tetragonal Zr4Si4Te2SeS (No. 107) / r2SCAN+rVV10 / volume 20.0 Å³ per atom
YGa3Al2 (P-3m1), (11-20) surface, 9.0 Å film / r2SCAN / work function 3.92 eV
tetragonal CaY2Pd(110) surface (No. 123), 7.5 Å thick / TM (remark: doubtful: it includes the strain energy of another functional's geometry) / surface energy 0.94 J/m²
β-Cu2V2O7 (No. 15) / HSEsol (remark: not the ground state) / net magnetic moment 0.18 μB per atom
orthorhombic Ca2Ir5B4 (No. 69), substitutional Cu impurity at the Ir site (site 3 of 3), substituted fraction x = 1/15 / r2SCAN / substitution energy 1.64 eV
InAlN2 (P3m1), Pb substituting for Al (site 2 of 2), under -0.75% of biaxial strain in the (0001) plane (on the ordered crystal's own axes), 1 in 8 / r2SCAN / calculated widest gap near the Fermi level 0.281 eV / calculated gap between filled and empty levels 0.000 eV [experimental value: Al0.5In0.5N (alloy, wurtzite, P63mc): optical gap 2.56 eV (film, sputtered on sapphire, degenerate n-type 10^20-10^21 cm-3, Burstein-Moss shifted)]
orthorhombic SrScAgSSe2 (No. 63), neutral Se-site vacancy, supercell of 36 atoms / r2SCAN / calculated widest gap near the Fermi level 0.872 eV / calculated gap between filled and empty levels 0.872 eV
BaMgBiH (P4/nmm), (100) surface, 4.7 Å film / EV93 / electron affinity 1.76 eV
monoclinic Ba2ThAg2Se5(100) surface (No. 12), 12.7 Å thick / HSE06 / calculated smallest direct gap 2.008 eV
TiCoAl2 (R3m) / MACE-MPA-0 (machine-learned potential) / shear modulus (Hill average) 18.50 GPa / Young's modulus (Hill average) 52.56 GPa / elastic constant C11 127.6 GPa / elastic constant C12 101.2 GPa / elastic constant C13 80.87 GPa / elastic constant C33 223.5 GPa
Sr3Ca4 (I4/mmm), neutral Ca vacancy (next to 8 Ca and 6 Sr), 35-atom cell / r2SCAN / mean outward shift of the defect site's first shell of neighbours -0.052 Å / largest shift of a host atom 0.324 Å
tetragonal Co5Si(101) surface (No. 123), 5.0 Å thick / r2SCAN / work function 4.44 eV
monoclinic InGa2Al5As8 (No. 8), neutral In-on-Ga antisite defect (site 2 of 2), supercell of 32 atoms / HSE06 / calculated widest gap near the Fermi level 1.774 eV / calculated gap between filled and empty levels 1.774 eV
trigonal CsInVCl6(11-20) surface (No. 149), 13.0 Å thick / r2SCAN (remark: not the ground state) / ionization potential 4.86 eV
orthorhombic PtGeS (No. 29) / MACE-MPA-0 (machine-learned potential) / formation energy -0.58 eV per atom
rhombohedral Mg4Pd3Au (No. 166), neutral Mg-site vacancy (14-fold site), 32-atom host supercell, chemical potentials taken from the elemental phases / PBEsol / formation energy 2.51 eV